Calculated properties

formula; symmetry; functional; result
TiVO₄; No. 6; HSE06 hybrid DFT; maximum absolute local magnetic moment on V (atomic-sphere integration) 0.75 μ_B
C₁₈H₁₅BrO₃; No. 2; r²SCAN+rVV10; "distance to the convex hull 208 meV atom⁻¹; cohesive energy per atom 5.12 eV atom⁻¹; ρ 1.68 g/cm³"
KPbB5O9; P21/c; r²SCAN shifted to the HSE06 gap; "lowest photon energy with direct absorption coefficient α_dir ≥ 1 μm⁻¹ 6.02 eV; calculated optical absorption onset relative to E_g 0.06 eV; lowest photon energy with direct absorption coefficient α_dir ≥ 10 μm⁻¹ 6.29 eV; α_dir(589 nm) 0.00 per μm; maximum theoretical PV efficiency for a 0.5-micrometer-thick absorber (direct absorption only) 0.0 %"
Pt₂B; No. 14; r2SCAN meta-GGA; "DOS(E_F) (with SOC) 0.27 per eV per atom; cohesive energy per atom with spin-orbit coupling (SOC) 5.72 eV atom⁻¹"